Calculated properties

According to r²SCAN with a full core hole, an O atom (of a hydroxyl; neighbours Zn at 2.05 Å (which has 5 O), In at 2.21 Å (5 O), In at 2.37 Å (6 O); H at 0.981 Å; 0.98 Å from the defect) at interstitial H (charge +1; as a hydroxyl; nearest metals In at 2.6 Å, In at 2.6 Å, Zn at 2.8 Å, In at 2.8 Å and Zn at 3.0 Å) in low-density a-InGaZnO₄ (ρ = 4.75 g/cm³) (remark: such values missed their lab check; a learned potential made the glass) has a shift in the O K-edge absorption threshold with respect to the same atom without the defect of 1.80 eV and an O K-edge NEXAFS centroid shift referenced to the same atom without the defect of 0.73 eV.
At the r²SCAN with half a core hole level, an O atom (neighbours Zn at 1.84 Å (which has 3 O), Zn at 2.01 Å (5 O), In at 2.18 Å (6 O), In at 2.22 Å (6 O); 3.13 Å from the defect) at an O vacancy (charge +2; the missing O was bonded to 1 Ga and 2 Zn; nearest metals Zn at 2.4 Å, Zn at 2.5 Å, Ga at 2.7 Å, In at 2.9 Å and Ga at 3.4 Å) in amorphous InGaZnO_x (In/Ga/Zn molar ratio 5/1/3) (remark: such values missed their lab check; a learned potential made the glass) shows a shift in the O K-edge absorption threshold with respect to the same atom without the defect of -0.81 eV and an O K-edge NEXAFS centroid shift referenced to the same atom without the defect of 0.03 eV.